Simulation summary

compound & symmetry & method & formation energy [eV/atom] \\
\hline
PaAuSn & P6$_{3}$/mmc & PBEsol & -0.35 \\